Calculated properties

PBE0-D3(BJ) predicts that gaseous RhCp(CO)(thf) (thf: tetrahydrofuran) has a closest Rh-C separation between the central atom and its ligands of 1.810 Å, a r_max(Rh–C), central atom to ligand of 2.316 Å, a central-atom-to-ligand Rh-O distance of 2.154 Å, an intrinsic atomic orbital charge on the central Rh of 0.50 e and a central-atom Rh charge from Bader charge analysis of 0.47 e.